Calculated properties

crystal & system & theory & remark & result \\
\hline
PF3 overlayer on NiSi(010) (mixed Ni/Si termination, b < a < c) & slab cell with a surface area of 1.16 nm² & RPBE//rev-vdW-DF2 & not checked against measurements; the surface itself rearranges & mean adsorption energy per adsorbate (negative if bound) (4.3 per nm²) -0.33 eV; mean adsorption energy per adsorbate (negative if bound) (5.2 per nm²) -0.19 eV \\
an adlayer of NO on N/Ti-terminated TiN(100) & 1.07 nm² cell & r2SCAN+rVV10//rev-vdW-DF2 & not checked against measurements; a forced packing, past saturation & mean adsorption energy per adsorbate (negative if bound) (17.7 per nm²) -1.15 eV \\